Calculated properties

Calculations on EuBiV₂O₈ (I-4m2) with r2SCAN yield a spacing between the uppermost valence band and the next one of like spin of 0.12 eV.